Formula; Space group; Case; Functional; DOS near EF (about ±0.2 eV) [states/eV per atom]; Spin polarization around the Fermi energy [%]; Largest local magnetic moment (spin contribution) [μ_B]
FeCo2Ni2; I4mm, tetragonal; (110) slab, t_film = 5.2 Å; DFT (r2SCAN); 0.890; -66.55; 3.216